Calculated properties

| Compound | Space group | Case | Method | Remark | Result |
|---|---|---|---|---|---|
| GaYBa₂Te₅ | Cmc2₁ | substitutional Mg impurity at the Y site | hybrid DFT (HSE06) | further charges may be stable | transition level above valence band (+1/-1) 0.21 eV; transition level below conduction band (+1/-1) 0.87 eV |
| LaLuO3 | Pnma | (001) surface, ending in 2 O over O | DFT (r2SCAN) | - | outer atoms move out from slab middle (O) -0.35 Å |